At the DFT (r2SCAN) level, the 12 non-hydroxyl O atoms (those within 4 Å of the defect) at interstitial H (charge -1; as a hydroxyl; nearest metals Zn at 2.5 Å, Zn at 2.6 Å, Ga at 2.7 Å, Zn at 2.8 Å and Ga at 3.2 Å) in a-InGaZnO4 obtained at a quenching rate of 3 K ps⁻¹ (remark: not checked against measurements; a learned potential made the glass; metals trap two of the electrons, and in HSE06 such forms are almost never as stable as charge +1; includes a lasting rearrangement of the glass; without the cell's charged background, about 0.2 eV higher per unit of positive charge) shows a mean initial-state O 1s binding-energy shift (relative to the same atoms without the defect) of -0.06 eV.